First-principles data

compound, space group, system, method, remark, result
amorphous phase of In-Ga-Zn-O with 1:1:2 cation stoichiometry, -, "Ga atom (bonded to 4 O at 1.82 to 1.90 Å), undefected host, quenched structure no. 8", r2SCAN, such values missed their lab check; a learned potential made the glass, quadrupole coupling C_Q of ⁷¹Ga 10.5 MHz; field-gradient asymmetry η 0.68
"initially bare TiN(100), after adding 8.4 O per nm²", -, "one impact of a neutral 25 eV Ar atom, incident along the normal, on a line that passes 1.91 Å from O 0.2 Å above the top and 0.89 Å from N 2.0 Å below the top, slab at 0 K", r2SCAN molecular dynamics, "one trajectory, not a mean", "greatest depth of the Ar (below the host's highest atom, negative above it) 1.09 Å; closest approach of the projectile to any N atom 1.77 Å; closest approach of the projectile to any O atom 2.10 Å; closest approach of the projectile to any Ti atom 1.65 Å; greatest recoil energy of any of the slab's Ti atoms 7.85 eV; greatest recoil energy of any of the slab's N atoms 3.10 eV"
monoclinic ZrO2, "P21/c, monoclinic", "vacant O lattice site, O3c site, q = 0, nd = 1×10^20 cm⁻³", HSE06 (partly with r2SCAN force constants) + T-matrix and Boltzmann transport, the same calculation in r2SCAN missed its lab check; the change in the bonds probably reaches beyond the atoms calculated; the host's anharmonic force constants fit less well than usual; a lower structure may have been missed; this charge state may not be the stable one, mean phonon-defect scattering rate (1.5 THz) 1.2 ns⁻¹; mean phonon-defect scattering rate (2 THz) 4.2 ns⁻¹; mean phonon-defect scattering rate (3 THz) 53 ns⁻¹; mean phonon-defect scattering rate (4 THz) 59 ns⁻¹; mean phonon-defect scattering rate (6 THz) 61 ns⁻¹; mean phonon-defect scattering rate (8 THz) 74 ns⁻¹
interstitial H near the interface of amorphous Al2O3 on SnO(001), -, "0.0 Å into the SnO from interface 1, bonded to 1 O at charge +1, bonded to 1 Sn at charge -1, Fermi level at the VBM of SnO, against H2 molecules", r2SCAN+rVV10, "one site in one model; includes a wider rearrangement of the stack; the H stays a proton, with its electrons on the stack's own atoms; not checked against measurements", formation energy (charge 0) 1.00 eV